Computed values

Q: What does MEAM (force field) give for the Mn3Co2 (100) surface in C2/m (8.2 Å film)?
A: The surface energy is 1.7 J/m2.